{"compound": "alpha-SnO", "space_group": "P4/nmm", "system": "Co on Sn's site", "method": "r2SCAN+rVV10 with HSE06 band edges", "remark": "this method missed its lab check", "only stable charge state [e]": 0.00}
{"compound": "arsenic(III) selenide", "space_group": "C2/m", "system": "La_As center, on the 4i site with 3 Se neighbours at a mean 2.47 Å", "method": "r2SCAN+rVV10 with HSE06 band edges", "remark": "this method missed its lab check", "only stable charge state [e]": 0.00}